First-principles data

At the r²SCAN level, a palladium dopant on a silver site in Ag₂NiGaF₈ [Cmmm, No. 65] (substituted fraction x = 1/4) shows a density of states within about 0.4 eV of the Fermi energy of 0.375 states/eV per atom, a spin polarization ratio near the Fermi energy of 9.63 %, a net spin magnetization integrated over the cell of 1.434 μB and a maximum site-projected spin moment of 1.745 μB. At the DFT-LDA level, IrO2 [Pa-3] shows a density of states within about 0.4 eV of the Fermi energy of 0.609 states/eV per atom. At the r²SCAN level, U₄B₃C₅ [Pmm2, No. 25] shows a density of states within about 0.4 eV of the Fermi energy of 1.115 states/eV per atom. According to SOGGA, a neutral palladium-site vacancy (site 2 of 5) in MgSc₃Pd₁₂ [P4/mmm, No. 123] (supercell of 32 atoms) has a density of states within about 0.4 eV of the Fermi energy of 0.758 states/eV per atom. At the r²SCAN level, neutral antisite ruthenium on the hafnium sublattice in Sc₂HfRu₃ [P-3m1, No. 164] (supercell of 36 atoms) shows a density of states within about 0.4 eV of the Fermi energy of 0.604 states/eV per atom. At the LAK level, HfTiAsP [P-6m2, No. 187] shows a density of states within about 0.4 eV of the Fermi energy of 0.328 states/eV per atom. At the AM05 level, an indium dopant on an aluminum site (5-fold site) in YAg₂Al₂ [Cmme, No. 67] (substituted fraction x = 1/12) shows a density of states within about 0.4 eV of the Fermi energy of 0.512 states/eV per atom. According to r²SCAN, a neutral O interstitial in Sr2Au6Zn3 [R-3c] (44-atom cell) has a density of states within about 0.4 eV of the Fermi energy of 0.317 states/eV per atom.